Crystal	System	Theory	Remark	Result
substrate-free ZrO2 film with a thickness of 6 cation layers, cut parallel to the (111) plane of the polar Pca21 crystal	polar axis c, with 1 × (OH⁻ added on the positive face and H⁺ added on the negative face), doped with 2 Al for Zr and 1 O vacancy per 46 Å² cell, dopants in the outermost cation layer at the polarization's positive face	r2SCAN+rVV10	not checked against measurements; includes a lasting rearrangement of the host; sensitive to the arrangement of H	doping-induced change in the vacuum level difference (positive polar surface minus negative polar surface) 0.77 eV
a free-standing (101) film of 6 cation layers cut from tetragonal (P42/nmc) HfO2	indexed on a 3.6 × 3.6 × 5.2 Å cell, with 2 H2O taken up on each face, doped with 2 Y for Hf and 1 O vacancy per 45 Å² cell, dopants in the outermost cation layer at the face with the lower vacuum level before doping	r2SCAN+rVV10	not checked against measurements; includes the doped film's leaving its phase; sensitive to the arrangement of H	doping-induced change in the vacuum-level step (face with the higher undoped vacuum level minus face with the lower) 3.15 eV
substrate-free HfO2 film with a thickness of 6 cation layers, cut parallel to the (001) plane of the polar Pca21 crystal	polar axis c, 1×2 cell, with 2 × (OH⁻ added on the positive face and H⁺ added on the negative face), doped with 1 Mg for Hf and 1 O vacancy per 52 Å² cell, dopants in the middle layers	r2SCAN+rVV10	not checked against measurements; the doped film is only metastable; includes a lasting rearrangement of the host; includes a rearrangement of a face; sensitive to the arrangement of H; its sign can depend on which middle layer the dopants took	doping-induced change in the vacuum level difference (positive polar surface minus negative polar surface) -1.32 eV
substrate-free ZrO2 film with a thickness of 6 cation layers, cut parallel to the (111) plane of the polar Pca21 crystal	polar axis c, 1×2 cell, with 2 × (OH⁻ added on the positive face and H⁺ added on the negative face), doped with 2 La for Zr and 1 O vacancy per 92 Å² cell, dopants in the outermost cation layer at the polarization's positive face	LDA on r2SCAN+rVV10 geometries	not checked against measurements; sensitive to the arrangement of H	doping-induced change in the vacuum level difference (positive polar surface minus negative polar surface) -0.16 eV
substrate-free ZrO2 film with a thickness of 6 cation layers, cut parallel to the (001) plane of the polar Pca21 crystal	polar axis c, 1×2 cell, with 2 × (OH⁻ added on the positive face and H⁺ added on the negative face), doped with 1 Nb for Zr and 1 N for O per 53 Å² cell, dopants in the middle layers	PBEsol on r2SCAN+rVV10 geometries	not checked against measurements; sensitive to the arrangement of H; its sign can depend on which middle layer the dopants took	doping-induced change in the vacuum level difference (positive polar surface minus negative polar surface) -0.01 eV
substrate-free Hf0.5Zr0.5O2 film with a thickness of 6 cation layers, cut parallel to the (001) plane of the polar Pca21 crystal	polar axis c, Hf and Zr in alternate planes, 1×2 cell, with 2 × (OH⁻ added on the positive face and H⁺ added on the negative face), doped with 1 Y for Hf and 1 interstitial H per 53 Å² cell, dopants in the middle layers	LDA on r2SCAN+rVV10 geometries	not checked against measurements; sensitive to the arrangement of H; its sign can depend on which middle layer the dopants took	doping-induced change in the vacuum level difference (positive polar surface minus negative polar surface) 0.20 eV
substrate-free HfO2 film with a thickness of 6 cation layers, cut parallel to the (001) plane of the polar Pca21 crystal	polar axis c, 1×2 cell, with 2 × (OH⁻ added on the positive face and H⁺ added on the negative face), doped with 2 N for O and 1 O vacancy per 52 Å² cell, dopants in the middle layers	LDA on r2SCAN+rVV10 geometries	not checked against measurements; the doped film is only metastable; includes a rearrangement of a face; sensitive to the arrangement of H; its sign can depend on which middle layer the dopants took	doping-induced change in the vacuum level difference (positive polar surface minus negative polar surface) -0.30 eV
substrate-free ZrO2 film with a thickness of 6 cation layers, cut parallel to the (111) plane of the polar Pca21 crystal	polar axis c, with 1 × (OH⁻ added on the positive face and H⁺ added on the negative face), doped with 1 Ge for Zr per 46 Å² cell, dopants in the outermost cation layer at the polarization's positive face	PBEsol on r2SCAN+rVV10 geometries	not checked against measurements; sensitive to the arrangement of H	doping-induced change in the vacuum level difference (positive polar surface minus negative polar surface) -0.26 eV
substrate-free Hf0.5Zr0.5O2 film with a thickness of 6 cation layers, cut parallel to the (111) plane of the polar Pca21 crystal	polar axis c, Hf and Zr in alternate planes, with 1 × (OH⁻ added on the positive face and H⁺ added on the negative face), doped with 1 Ti for Hf per 45 Å² cell, dopants in the middle layers	r2SCAN on r2SCAN+rVV10 geometries	not checked against measurements; sensitive to the arrangement of H; its sign can depend on which middle layer the dopants took	doping-induced change in the vacuum level difference (positive polar surface minus negative polar surface) -0.06 eV
a free-standing (100) film of 6 cation layers cut from polar orthorhombic (Pca21) Hf0.5Zr0.5O2	polar axis c, Hf and Zr in alternate planes, 1×2 cell, bare, doped with 1 N for O and 1 F for O per 51 Å² cell, dopants in the middle layers	PBEsol on r2SCAN+rVV10 geometries	not checked against measurements; the doped film is only metastable; its sign can depend on which middle layer the dopants took	doping-induced change in the vacuum-level step (face with the higher undoped vacuum level minus face with the lower) -0.39 eV